Task: estimate the r2SCAN, of the electrons alone, at long wavelengths result for AlGaN2 (P3m1, #156).
Answer: birefringence 0.031 and optical index n 2.182

Task: estimate the r2SCAN, of the electrons alone, at long wavelengths result for Cu3O2Rb (P-3m1, #164).
Answer: birefringence 0.660 and optical index n 2.133

Task: estimate the r2SCANh, of the electrons alone, at long wavelengths result for CrVO4-type InO4V.
Answer: birefringence 0.057 and optical index n 1.920

Task: estimate the HSEsol, of the electrons alone, at long wavelengths result for Al2SbAs (P-4m2).
Answer: birefringence 0.030 and optical index n 3.042